DFT results

When a sheet of Sn4N4Cl3Br (in the Ti4N4Cl3Br lattice) is calculated with hybrid DFT (HSE06), the theoretical lowest direct bandgap is 2.640 eV.
We ran DFT (PBE) on sinoite (Si2N2O) (shear strain of +4.5% between the [001] and [100] directions) and found that its theoretical lowest direct bandgap is 4.889 eV.